Computed values

With r2SCAN+rVV10, we obtain for cubic MoRuSi (F-43m, #216) a modulus of rigidity (G) of 86 GPa and a modulus of elasticity of 230 GPa.
With r2SCAN+rVV10, we obtain for CaAl2Se4 (Cccm) a modulus of rigidity (G) of 23 GPa and a modulus of elasticity of 58 GPa.